Computed values

- cadmium tetraphosphide (CdP₄) in No. 14: r2SCAN CBM effective mass 0.55 m_0
- C₁₅H₁₂Cl₂N₂ in No. 2: r2SCAN+rVV10 CBM effective mass 2.60 m_0
- K₃S₃SbSe in No. 161: r2SCAN+rVV10 CBM effective mass 1.10 m_0
- MgMn5Se6 in C2/m: r2SCAN CBM effective mass 0.99 m_0
- CsHfPS₅ in No. 2: r2SCAN+rVV10 CBM effective mass 1.60 m_0
- lanthanum molybdenum oxide La₂MoO₆ in No. 14: r2SCAN CBM effective mass 2.50 m_0
- AsNiO₃ in No. 1: r2SCAN+U CBM effective mass 3.70 m_0
- C6H6ClN in P21/c: r2SCAN+rVV10 CBM effective mass 7.40 m_0